SevenNet-l3i5+D3(BJ) (machine-learned potential) gives triclinic O$_{11}$Sc$_2$Si$_4$ (P-1) a frequency of the lowest Γ-point optical mode (negative values denote imaginary frequencies) of -132.5 1/cm. DFT-LDA gives tetragonal Cl$_4$I$_2$K$_2$Se (I4/mmm) a frequency of the lowest Γ-point optical mode (negative values denote imaginary frequencies) of -54.55 1/cm. N12 gives SrTiIrAl (F-43m) a frequency of the lowest Γ-point optical mode (negative values denote imaginary frequencies) of 117.2 1/cm and an extraordinary minus ordinary refractive index of 0.000. MACE-MPA-0 (machine-learned potential) predicts that monoclinic CrReV$_8$ (C2/m) has a frequency of the lowest Γ-point optical mode (negative values denote imaginary frequencies) of 138.6 1/cm.